crystal, space group, theory, remark, harmonic average of the effective mass of holes over crystal directions [m0]
Sc₄InGaN₆, "Pm, no. 6", r2SCAN, doubtful, 0.589
In₅GaN₆, "R3, no. 146", r2SCAN, doubtful: the gap is so narrow that the bands may be inverted, 0.136